crystal & space group & method & calculated electronic band gap [eV] \\
\hline
orthorhombic In4 P4 Pb1 Si1 & Amm2 & GGA-PBE & 0.00 \\
InCoO3 & P63/mmc & r2SCAN meta-GGA & 0.00 \\